First-principles data

| Crystal | System | Theory | Remark | Result |
|---|---|---|---|---|
| outward diffusion of O at the Si-terminated Mo3Si(110) surface | the most weakly bound atom of an adsorbed layer of 10.3 O atoms/nm² (7 per cell), with the others left on the surface, from its most stable site 2.15 to 4.3 Å deep to that up to 2.15 Å deep | RPBE on rescaled rev-vdW-DF2 geometries | not checked against measurements; not the effective barrier, as the route passes a lower minimum that would trap the atom | transition-state energy relative to the initial state, excluding zero-point energy 0.34 eV |
| Si3H8(ads) → SiH3SiHSiH3(ads) + H(ads) on NbSi2(10-12) (Si termination, F precoverage 16.3 nm⁻²) | A = 1.53 nm² | RPBE//rev-vdW-DF2 | the layer has a lower arrangement that the search missed; the surface itself rearranges; counts from the reactant's rearranged layer; may include a further rebuilding of the surface | ETS relative to the gas-phase reactant 1.82 eV |
| gaseous YCl3(AsH3) | name: (arsine)trichloroyttrium | G0W0@ωB97X-D3(BJ)//ωB97X-D3(BJ) | not checked against measurements | vertical ionization energy from occupied level 7 (counted from the HOMO, degenerate levels as one) 22.4 eV; vertical ionization energy from occupied level 8 (counted from the HOMO, degenerate levels as one) 23.6 eV; vertical ionization energy from occupied level 9 (counted from the HOMO, degenerate levels as one) 23.8 eV; vertical ionization energy from occupied level 10 (counted from the HOMO, degenerate levels as one) 33.3 eV |
| B4 zinc(II) oxide | O vacancy complexed with a Na dopant on a Zn site (VO–NaZn), net magnetization 1 μB (q = 0), 0 μB (q = -1) | r2SCAN | one charge is never the lowest (negative U); such barriers missed their lab check, and real ones can be far lower | ΔEb for electron capture, q = 0 (classical, from potential energy curves along the configuration coordinate) 0.14 eV; Marcus barrier for electron capture in charge state 0 0.11 eV; non-radiative hole-capture barrier by Marcus theory, starting from charge state -1 0.00 eV |
| Ga adatom on bare TiN(100) | - | transition-state theory on r2SCAN+rVV10 | this method missed its lab check on barriers | adatom hop rate per path along the easy diffusion direction at 25 °C 460000 s⁻¹; adatom hop rate per path along the easy diffusion direction at 100 °C 9.7e+06 s⁻¹; adatom hop rate per path along the easy diffusion direction at 250 °C 3.1e+08 s⁻¹; adatom hop rate per path along the easy diffusion direction at 400 °C 2.2e+09 s⁻¹ |
| YAG (yttrium aluminum garnet) | Br dopant on an O site (BrO) | r2SCAN | - | local magnetic moment on the Br atom in charge state +2, within its PAW sphere 0.07 μB |
| H in place of one Si atom 5.0 Å below the Ni/Si-terminated NiSi(010) surface | axes b < a < c, H sits at the side of the vacancy, whose formation is included | BEEF-vdW on rescaled rev-vdW-DF2 geometries | the same calculation in rev-vdW-DF2 missed its lab check on pure metals | E_sub(H_Si), references ½ H2 gas and solid Si 1.60 eV |
| Hf0.5Zr0.5O2:Sc,F (Pbcn, Sc cation fraction 3.12%, F anion fraction 1.56%) | zero external stress, random alloy modelled by one Zr16Hf15ScO63F SQS | PBEsol | not checked against measurements | shortest lattice parameter of the pseudocubic cell 4.945 Å; intermediate axis length of the pseudocubic unit cell 5.201 Å; max(apc, bpc, cpc) 5.695 Å |